Computed values

Compound & Space group & Case & Theory & Remark & Result \\
\hline
Cd$_3$Hg$_3$SSe$_5$ & Cm & - & Stillinger-Weber (force field) & - & lowest optical phonon at the zone centre (negative if imaginary) 43.97 cm⁻¹ \\
SrCa$_2$Cu$_9$ & R$\bar{3}$m & - & MACE-MPA-0 (machine-learned potential) & - & lowest optical phonon at the zone centre (negative if imaginary) 78.49 cm⁻¹ \\
W$_2$MoNi & Fm$\bar{3}$m & - & PET-OMat-S (machine-learned potential) & - & lowest optical phonon at the zone centre (negative if imaginary) 104.0 cm⁻¹ \\
Ba$_4$Zn$_3$Al & Pmm2 & - & PET-OMAD-S (machine-learned potential) & - & lowest optical phonon at the zone centre (negative if imaginary) 27.54 cm⁻¹ \\
CoNiAl & P3m1 & - & PET-OMat-S (machine-learned potential) & - & lowest optical phonon at the zone centre (negative if imaginary) 78.09 cm⁻¹ \\
BiTeF & P63mc & - & LDA & - & lowest optical phonon at the zone centre (negative if imaginary) 11.22 cm⁻¹ \\
Ru$_6$BSi$_2$ & P$\bar{6}$2m & - & PET-OMat-S (machine-learned potential) & - & lowest optical phonon at the zone centre (negative if imaginary) 69.44 cm⁻¹ \\
Sc$_2$GeSe$_4$ & Fd$\bar{3}$m & - & SevenNet-0 (machine-learned potential) & - & lowest optical phonon at the zone centre (negative if imaginary) 42.28 cm⁻¹ \\
WPt$_2$Ni$_2$ & C2/m & - & MACE-MPA-0 (machine-learned potential) & - & lowest optical phonon at the zone centre (negative if imaginary) 109.8 cm⁻¹ \\
Li$_4$IrO$_4$ & I4/m & - & PBEsol & not the ground state & lowest optical phonon at the zone centre (negative if imaginary) 176.8 cm⁻¹ \\
FePb$_4$S$_2$Te$_3$ & I4mm & - & PET-OMat-S (machine-learned potential) & - & lowest optical phonon at the zone centre (negative if imaginary) -93.68 cm⁻¹ \\
C$_7$H$_8$N$_4$Se & P2$_1$ & - & MACE-MPA-0+D3(BJ) (machine-learned potential) & - & lowest optical phonon at the zone centre (negative if imaginary) 33.02 cm⁻¹ \\
C$_2$H$_8$IN & C2/m & at 1.5 GPa & PET-OMAD-S+D3(BJ) (machine-learned potential) & doubtful: it relaxed to a cell whose proportions differ from the given one's by over 8% & lowest optical phonon at the zone centre (negative if imaginary) 23.69 cm⁻¹ \\
MgCdCu$_4$O$_6$ & Pmm2 & - & SevenNet-0 (machine-learned potential) & - & lowest optical phonon at the zone centre (negative if imaginary) 68.67 cm⁻¹ \\
Y2Bi4O9 & C2/m & - & MACE-MPA-0 (machine-learned potential) & - & lowest optical phonon at the zone centre (negative if imaginary) -59.34 cm⁻¹ \\
LaOsSbO$_6$ & P312 & - & optPBE-vdW & - & lowest optical phonon at the zone centre (negative if imaginary) 106.9 cm⁻¹ \\
ZrTiC2 & P-3m1 & - & PBEsol & - & lowest optical phonon at the zone centre (negative if imaginary) 111.9 cm⁻¹ \\
NaSrGeNbO$_6$ & F$\bar{4}$3m & - & PBEsol & - & lowest optical phonon at the zone centre (negative if imaginary) -73.78 cm⁻¹; mean electronic relative permittivity 4.791; long-wavelength refractive index (mean over directions) 2.189; birefringence (extraordinary less ordinary index) 0.000 \\
UPt$_2$Al$_3$ & P6/mmm & - & LDA & not the ground state & lowest optical phonon at the zone centre (negative if imaginary) 75.81 cm⁻¹ \\
Li2RhGa & F-43m & +2.4% biaxial strain in the (001) plane & PBEsol & - & lowest optical phonon at the zone centre (negative if imaginary) 169.4 cm⁻¹ \\
NiCo$_2$Ga$_3$ & P4/mmm & - & SevenNet-0 (machine-learned potential) & doubtful: it relaxed to a cell whose proportions differ from the given one's by over 8% & lowest optical phonon at the zone centre (negative if imaginary) 102.0 cm⁻¹ \\
MnCo$_2$Ga$_3$ & P4/mmm & - & MACE-MPA-0 (machine-learned potential) & - & lowest optical phonon at the zone centre (negative if imaginary) 102.1 cm⁻¹ \\
Co$_2$PtAl$_4$ & R$\bar{3}$m & - & MACE-MPA-0 (machine-learned potential) & - & lowest optical phonon at the zone centre (negative if imaginary) 129.3 cm⁻¹ \\
ScNbO$_4$ & C2/c & - & SevenNet-0 (machine-learned potential) & - & lowest optical phonon at the zone centre (negative if imaginary) 99.09 cm⁻¹ \\